Calculated properties

* rhombohedral MnPt₃Se₈ (No. 166): r²SCAN+rVV10 mean vibrational frequency 164 cm⁻¹, Debye temperature ΘD based on the mean phonon frequency ⟨ω⟩ 315 K, max. phononic bandgap width 22 cm⁻¹, E_ZPE 30.6 meV per atom, cV(298 K) 0.222 J/(g K)
* rhombohedral BaSr₂(PO₄)₂ (No. 166): r2SCAN (remark: without LO-TO splitting) maximum zone-center phonon frequency (no LO-TO splitting) 1047 cm⁻¹
* tetragonal AuI (No. 138), p-type carriers: HSE06 with spin–orbit coupling thermopower at 600 K for a doping level of 1e+18 cm⁻³ 492 μV/K, thermopower at 600 K for a doping level of 1e+19 cm⁻³ 298 μV/K, thermopower at 600 K for a doping level of 1e+20 cm⁻³ 129 μV/K, thermopower at 600 K for a doping level of 1e+21 cm⁻³ 75 μV/K
* orthorhombic Bi₂OS₂ (No. 36): r2SCAN highest electromechanical coupling k² in the thickness-shear mode 14.0 %, max. e31,f (clamped film) 1.23 C m⁻², max. energy harvesting FoM 4.8 GPa